DFT (r2SCAN) run on near-interface O vacancy complexed with 2 H atoms for SiO2 on the polar faces of Al0.25Ga0.75N, 1.0 Å on the a-SiO2 side of interface 1, Al0.25Ga0.75N(0001) metal face (remark: one site in one model; this method missed its lab check) finished: O-H bond length, charge state +2 = 0.975 Å, harmonic O-H stretch wavenumber, charge state +2 = 3621 1/cm, anharmonic O-H stretch vibration wavenumber, q = +2 = 3439 1/cm, harmonic ν̃(O–D) for defect charge +2 = 2636 1/cm, anharmonically corrected O-D stretch wavenumber for charge state +2 = 2539 1/cm
DFT (r2SCAN) run on V_O–2H complex near the interface of a-ZrO2 on a-SiO2, 1.2 angstroms inside the ZrO2 (amorphous) from interface 1 (remark: one site in one model; the passivant doesn't stay bonded at the defect; the defect moves or rebonds away from this site; this method missed its lab check) finished: O-H bond length, charge state +4 = 0.976 Å, harmonic O-H stretch wavenumber, charge state +4 = 3557 1/cm, anharmonic O-H stretch vibration wavenumber, q = +4 = 3354 1/cm, harmonic ν̃(O–D) for defect charge +4 = 2590 1/cm, anharmonically corrected O-D stretch wavenumber for charge state +4 = 2481 1/cm
r²SCAN+rVV10 run on O dangling bond (backed by one Al and one H) with added H near the interface of amorphous Al2O3 on monolayer WSe2, 1.9 angstroms inside the Al2O3 (amorphous) from interface 2 (remark: one site in one model; this method missed its lab check) finished: O-H bond length, charge state 0 = 1.019 Å, harmonic O-H stretch wavenumber, charge state 0 = 2729 1/cm, harmonic ν̃(O–D) for defect charge 0 = 1987 1/cm, anharmonically corrected O-D stretch wavenumber for charge state 0 = 1711 1/cm